Calculated properties

Task: estimate the HSE06 on r2SCAN geometries result for an In atom (neighbours O at 2.01, 2.06, 2.13 and 2.13 Å; nearest metal In at 3.17 Å; 2.3 Å from the defect) at an O vacancy (charge +1; the missing O was bonded to 2 In and 1 Zn; nearest metals Zn at 1.9 Å, In at 2.3 Å, In at 2.5 Å, Ga at 3.1 Å and Ga at 3.8 Å) in low-density non-crystalline InGaZnO$_4$ (mass density 5.24 g/cm³) (remark: not checked against measurements; a learned potential made the glass; this method's Ga and In couplings were 30 to 70% too small in two measured radicals; the isotropic part lacks core polarization; this form is never the stable one in HSE06).
Answer: isotropic ¹¹⁵In hyperfine coupling 418 MHz, principal ¹¹⁵In hyperfine value (smallest in size) 407 MHz, principal ¹¹⁵In hyperfine value (middle in size) 408 MHz and principal ¹¹⁵In hyperfine value (largest in size) 439 MHz